First-principles data

formula  symmetry  system  theory  remark  result
wolframite-type ScTaO4  -  Li_i  r²SCAN  may include the filling of a band  Li binding energy (one added atom) -0.36 eV; voltage on addition of one Li atom -0.36 V
2H-CuFeO2  -  -  r²SCAN  -  elastic shear modulus 49 GPa; modulus of elasticity in tension 134 GPa
triclinic Cs3SbH2  P-1  -  r²SCAN  -  mass density 3.76 g/cc; energy above the convex hull of competing phases 26 meV/atom; cohesive energy 1.91 eV atom⁻¹
(110)-oriented quadruple perovskite SrCu3Sn4O12 surface  -  -  r²SCAN  -  surface energy per unit area 1.54 J m-2